DFT results

Ru2CoNi (#166), (11-20) surface, film thickness 7.8 Å by r2SCAN meta-GGA -> theoretical electronic band gap 0.00 eV
Rh5Pt2 (#139), (100) surface, film thickness 6.7 Å by HSE06 hybrid DFT (remark: doubtful: it includes the strain energy of another functional's geometry) -> E_surf 2.40 J m-2
RuNiAl12 (Amm2), neutral Al vacancy (next to 10 Al and 1 Ni), 42-atom cell by r2SCAN meta-GGA -> density of electronic states g(E) within roughly 0.4 eV on either side of the Fermi level 0.343 states/eV per atom
Fe4Ni5, (100)-oriented slab, thickness ≈ 11 Å, indexed as {110} in the underlying cubic cell, Ru substituted for the outermost Fe by HISS -> net magnetic moment μ 1.76 Bohr magnetons per atom